{"formula": "LiNbO3-type ZnSnO3", "sg": "R3c", "xc": "hybrid DFT (HSE06)", "n-type Fermi surface complexity factor Nv*K* from HSE06": 1, "HSE06 electron effective mass along the lightest direction [m_e]": 0.24, "HSE06 electron effective mass along the heaviest direction [m_e]": 0.24, "assured Fermi surface complexity factor for electrons from HSE06": 1, "assured DOS mass md* for electrons from HSE06 [m_e]": 0.24, "min[E_CB2(k) − E_CB1(k)] for k near the CBM (HSE06, up to 5 eV) [eV]": 4.54}